formula  symmetry  theory  lowest Γ-point phonon frequency excluding acoustic modes (imaginary reported as negative) [cm-1]
YCuMnGe2  I-4m2, no. 119  HISS  92.22